* perovskite-type YRh3B (Pm-3m): DFT-PBE ρ 9.15 g/cm³, decomposition energy ΔE$_d$ (compound minus competing phases) -51 meV per atom, cohesive energy 6.30 eV per atom, electronic density of states at the Fermi level N(E$_F$) 0.81 per eV per atom
* Ba$_2$Rh$_3$Pb (P6$_3$/mmc): DFT-r2SCAN net magnetization 0.00 μB/atom